DFT results

r2SCAN-L predicts that Hf(Nb) (site 1 of 3) in Ta5Nb3C2N2 (#156) (1 of 12 replaced) has a density of states N(E) averaged over approximately EF ± 0.4 eV of 0.375 states/eV per atom.
hybrid DFT (HSE06) gives Pt substituting for Ag in Ca2Ni3AgSb4 (P-4m2) (1 in 4) a density of states N(E) averaged over approximately EF ± 0.4 eV of 0.361 states/eV per atom.
MS-PBEl predicts that a neutral Pd-on-Y antisite in Y2TiPd9 (P4/mmm) (24-atom cell) has a density of states N(E) averaged over approximately EF ± 0.4 eV of 0.662 states/eV per atom.
hybrid DFT (HSE06) predicts that MoN (Pm-3m) has a density of states N(E) averaged over approximately EF ± 0.4 eV of 0.281 states/eV per atom.
hybrid DFT (HSE06) gives V(Te)^{×} (site 1 of 3) in TaW3Se5Te3 (#156) (simulation box of 48 atoms) (remark: doubtful: the cells may differ in a second way, such as a distortion that only some of them made, so their differences needn't come from the stated change) a density of states N(E) averaged over approximately EF ± 0.4 eV of 0.205 states/eV per atom.
r2SCAN+SOC predicts that Ga(Mg) in MgAg2Zn (#225) (1 of 8 replaced) has a density of states N(E) averaged over approximately EF ± 0.4 eV of 0.251 states/eV per atom.
rVV10 gives Hf3Ti2Se10 (C2/m) a density of states N(E) averaged over approximately EF ± 0.4 eV of 0.267 states/eV per atom.
DFT (PBEsol) gives Ca5Mg (#187) a density of states N(E) averaged over approximately EF ± 0.4 eV of 1.232 states/eV per atom.
DFT (r2SCAN) predicts that vanadium at a substitutional site in Fe (#225) (1 of 27 replaced) (remark: doubtful) has a density of states N(E) averaged over approximately EF ± 0.4 eV of 0.758 states/eV per atom, a spin polarisation of the electronic states near the Fermi level of -64.38 % and a highest spin moment of any atom of 2.807 μB.
DFT (r2SCAN) predicts that V(O)^{×} (site 9 of 9) in YZr4O9 (#1) (simulation box of 28 atoms) has a density of states N(E) averaged over approximately EF ± 0.4 eV of 0.118 states/eV per atom.
r2SCAN+rVV10 gives Co(Cu) (site 2 of 3) in Ca2Cu4AlGe3 (#21) (1 of 12 replaced) a density of states N(E) averaged over approximately EF ± 0.4 eV of 0.390 states/eV per atom, a spin polarisation of the electronic states near the Fermi level of -2.57 %, a total magnetic moment per cell of 1.461 μB and a highest spin moment of any atom of 1.402 μB.
vdW-DF-C09 predicts that IrIn3 (#136) has a density of states N(E) averaged over approximately EF ± 0.4 eV of 0.327 states/eV per atom.
r2SCAN+rVV10 predicts that Al(Sb) in Pd6Ge2Sb (#157) (1 of 6 replaced) has a density of states N(E) averaged over approximately EF ± 0.4 eV of 0.196 states/eV per atom.
DFT (r2SCAN) predicts that Ga(In) in Mg6RhIn2 (#157) (1 of 12 replaced) (remark: doubtful) has a density of states N(E) averaged over approximately EF ± 0.4 eV of 0.351 states/eV per atom.
HISS predicts that S(O) (next to 4 La) in pyrochlore La2Ir2O7 (1 of 28 replaced) (remark: doubtful: the cell isn't fully relaxed) has a density of states N(E) averaged over approximately EF ± 0.4 eV of 0.095 states/eV per atom.
PBEsol+U predicts that O(i)^{×} in TiNiAl2 (#156) (simulation box of 36 atoms) has a density of states N(E) averaged over approximately EF ± 0.4 eV of 0.609 states/eV per atom.
hybrid DFT (HSE06) gives Sc6Pd2Ga3Sn (#107) a density of states N(E) averaged over approximately EF ± 0.4 eV of 0.469 states/eV per atom and a mixing energy relative to Sc3PdGa2 and Sc3PdSn2 in the P4/mmm structure of 19.56 meV atom⁻¹.
DFT (r2SCAN) predicts that Ca3AuIn3SiGe (P-6) has a density of states N(E) averaged over approximately EF ± 0.4 eV of 0.197 states/eV per atom and a mixing energy relative to Ca3AuIn3Ge2 and Ca3AuIn3Si2 in the P-62m structure of 0.239 meV atom⁻¹.
DFT (LDA) gives Ag(Rh) in Hf3RhCu2Al3 (#157) (1 of 6 replaced) a density of states N(E) averaged over approximately EF ± 0.4 eV of 0.619 states/eV per atom.
DFT (r2SCAN) predicts that Mg4CuSe5 (#71) has a density of states N(E) averaged over approximately EF ± 0.4 eV of 0.329 states/eV per atom.
DFT (r2SCAN) predicts that V(O)^{×} (site 4 of 4) in TiRu3O8 (#10) (simulation box of 48 atoms) has a density of states N(E) averaged over approximately EF ± 0.4 eV of 0.581 states/eV per atom.
DFT (r2SCAN) gives Pb(Bi) in Ti6NbBi (#38) (1 of 4 replaced) a density of states N(E) averaged over approximately EF ± 0.4 eV of 1.129 states/eV per atom.
r2SCAN+D3(BJ) gives Zr substituting for Hf in Hf2PSe2 (R-3m) (1 in 14) a density of states N(E) averaged over approximately EF ± 0.4 eV of 0.278 states/eV per atom.
hybrid DFT (HSE06) gives Hf(Sc) (next to 10 Cu and 8 Ni) in Sc2Ni5Cu5 (#47) (1 of 4 replaced) a density of states N(E) averaged over approximately EF ± 0.4 eV of 0.437 states/eV per atom.
SOGGA gives a neutral H interstitial in HfTa3C2 (P63/mmc) (48-atom cell) a density of states N(E) averaged over approximately EF ± 0.4 eV of 0.561 states/eV per atom.
DFT (r2SCAN) gives Ru(Ir) in MgMoIr2 (#123) (1 of 16 replaced) a density of states N(E) averaged over approximately EF ± 0.4 eV of 0.579 states/eV per atom.
DFT (PBEsol) predicts that Fe(Cu) in WPt9Cu2 (#123) (1 of 8 replaced) has a density of states N(E) averaged over approximately EF ± 0.4 eV of 0.879 states/eV per atom, a spin polarisation of the electronic states near the Fermi level of -0.16 % and a highest spin moment of any atom of 3.286 μB.
r2SCAN+rVV10 predicts that W(Nb)^{×} in NbWGeSi3 (#99) (simulation box of 24 atoms) has a density of states N(E) averaged over approximately EF ± 0.4 eV of 0.229 states/eV per atom.
SG4 predicts that Al(Ge) in BaAu3Ge (#12) (1 of 6 replaced) has a density of states N(E) averaged over approximately EF ± 0.4 eV of 0.379 states/eV per atom.
hybrid DFT (HSE06) gives V(N)^{×} in W2N (#194) (simulation box of 24 atoms) a density of states N(E) averaged over approximately EF ± 0.4 eV of 0.495 states/eV per atom.
DFT (PBEsol) gives MnAgIn2Te4 (#121) a density of states N(E) averaged over approximately EF ± 0.4 eV of 0.317 states/eV per atom, a spin polarisation of the electronic states near the Fermi level of -64.10 % and a highest spin moment of any atom of 3.914 μB.
GAM gives Ti3Co (#63) a density of states N(E) averaged over approximately EF ± 0.4 eV of 1.391 states/eV per atom.